DFT results

formula & space group & theory & remark & energy of mixing from TaNi and NbNi in the P4/nmm structure [meV/atom] \\
\hline
Ta3NbNi4 & I4mm & DFT-LDA & doubtful: it includes the strain energy of another functional's geometry & 0.408 \\